First-principles data

Within r²SCAN+rVV10, SrMnSi (P4/nmm) is found to have a volume of 24 A^3/atom.
Within DFT (r2SCAN), Sc substituting for Ca in Sr3Ca2Sb3 (P63/mcm) (1 in 8) is found to have a unit cell dimension a of 9.375 Å, a unit-cell edge length c of 7.109 Å, an average nearest-neighbor distance at the 14-coordinate dopant site of 3.609 Å and a relative variation of the volume per atom of -1.567 %.
Within BEEF-vdW, monoclinic UAg<sub>2</sub>Tl<sub>2</sub>Se<sub>4</sub> (010) (C2/m, #12) (6.3 Å thin film) (remark: doubtful: it includes the strain energy of another functional's geometry) is found to have a γ<sub>surf</sub> of 0.5 J/m^2.
CdSnSb2 (I-42d) was studied in PET-MAD-S 1.6 (machine-learned potential), where its formation energy from the elements equals -0.1 eV atom⁻¹.
Within hybrid DFT (HSE06), orthorhombic Ag<sub>2</sub>Te<sub>3</sub> (001) (Immm, #71) (9.9 Å thin film) (remark: doubtful: it includes the strain energy of another functional's geometry) is found to have a γ<sub>surf</sub> of 0.1 J/m^2.
A neutral B vacancy (6-fold site) in IrB3 (P63/mmc) (32-atom cell) was studied in r²SCAN+D3(BJ)+SOC, where its N(E) within ~0.4 eV of E<sub>F</sub> equals 0.337 states/eV per atom.
Within DFT (r2SCAN), a neutral Ar interstitial in Ag14InSn (P4/mmm) (32-atom cell) is found to have a maximum displacement of a host atom from its unrelaxed position of 0.827 Å.
Gallium on the manganese site in hexagonal K<sub>6</sub>MnTe<sub>4</sub> (P6<sub>3</sub>mc, #186) (1 in every 4 substituted) was studied in TASK, where its total spin moment m<sub>s</sub> of the cell equals 16 Bohr magnetons and its largest single-site spin moment (m<sub>max</sub>) equals 4.524 Bohr magnetons.
The (110) surface of Fe5WSi4 (P4/mmm) (7.7 Å film) was studied in DFT (r2SCAN), where its N(E) within ~0.2 eV of E<sub>F</sub> equals 0.601 states/eV per atom.
Within PBEsol+DMFT, nickel on the palladium site in tetragonal Rh<sub>2</sub>PdAl<sub>3</sub> (P4/mmm, #123) (1 in every 4 substituted) is found to have a largest paramagnetic-state d-shell local moment at long times of 0.073 Bohr magnetons and a maximum equal-time d-shell moment of 1.122 Bohr magnetons.
Strontium on the yttrium site (next to 7 Pd) in orthorhombic Y<sub>4</sub>Pd<sub>3</sub>Cu (Pmm2, #25) (1 in every 16 substituted) was studied in DFT (r2SCAN), where its unit cell dimension a equals 3.794 Å, its lattice constant b equals 4.502 Å, its unit-cell edge length c equals 10.52 Å, its average nearest-neighbor distance at the 7-coordinate dopant site equals 3.114 Å and its relative variation of the volume per atom equals 1.185 %.
Within DFT (r2SCAN), orthorhombic Zr<sub>2</sub>Ta<sub>6</sub>Rh (Immm, #71) is found to have a volume of 18 A^3/atom.
hexagonal Y<sub>3</sub>Au<sub>2</sub>Ag<sub>3</sub> (10-10) (P-62m, #189) (19.1 Å thin film) was studied in TM, where its work function equals 3.5 eV.
Tungsten on the manganese site in rhombohedral MnGa<sub>4</sub> (R-3m, #166) (1 in every 6 substituted) was studied in DFT (PBEsol), where its substitutional energy equals 0.9 eV.
Within revM11, iridium on the silicon site in eulytite (bismuth orthosilicate) (1 in every 6 substituted) is found to have a theoretical energy gap between occupied and unoccupied states of 7.936 eV, a total spin moment m<sub>s</sub> of the cell of 3 Bohr magnetons and a largest single-site spin moment (m<sub>max</sub>) of 1.983 Bohr magnetons.
Within BEEF-vdW, platinum on the iron site (site 1 of 3) in tetragonal Fe<sub>7</sub>Co (I4/mmm, #139) (1 in every 28 substituted) is found to have a N(E) within ~0.4 eV of E<sub>F</sub> of 0.761 states/eV per atom, a spin polarisation in the vicinity of the Fermi level of 3.34 %, a total spin moment m<sub>s</sub> of the cell of 73.79 Bohr magnetons and a largest single-site spin moment (m<sub>max</sub>) of 2.583 Bohr magnetons.
Within DFT (PBEsol), monoclinic Ti<sub>3</sub>V<sub>2</sub>N<sub>4</sub> (C2/m, #12) is found to have a theoretical E<sub>gap</sub> of 0.0 eV.
Within r²SCAN+D4, LaLuO3 (C2/m) is found to have a formation energy from the elements of -3.7 eV atom⁻¹.
Sodium on the calcium site in tetragonal Ca<sub>2</sub>PdZn<sub>4</sub>Si<sub>3</sub> (P-4m2, #115) (1 in every 8 substituted) was studied in DFT (PBEsol), where its substitutional energy equals 1.7 eV.
Within DFT (r2SCAN), monoclinic RuSeTe (001) (P2<sub>1</sub>/c, #14) (12.3 Å thin film) is found to have a theoretical E<sub>gap</sub> of 0.7 eV.
Within DFT (r2SCAN), a neutral Cd vacancy (site 4 of 4) in MgCd2S3 (Cm) (36-atom cell) is found to have a total spin moment m<sub>s</sub> of the cell of 2 Bohr magnetons and a largest single-site spin moment (m<sub>max</sub>) of 0.281 Bohr magnetons.
Within hybrid DFT (HSE06), monoclinic AgGaSTe (010) (Cc, #9) (4.2 Å thin film) is found to have an ionization energy of 6.3 eV.
Within PET-OMat-S (machine-learned potential), Zn substituting for Al (next to 11 Al, 2 Cu, 1 Ir and 1 Ru) in RuIrCu2Al8 (C222) (1 in 24) is found to have a substitutional energy of 0.5 eV.
tetragonal Nb<sub>2</sub>Mo<sub>3</sub> (110) (P4/mmm, #123) (9.0 Å thin film) was studied in DFT (r2SCAN), where its mean distance to the closest neighbouring atom equals 2.697 Å, its slab thickness d between the centres of the outermost atoms equals 6.733 Å and its minimum distance between any two atoms equals 2.604 Å.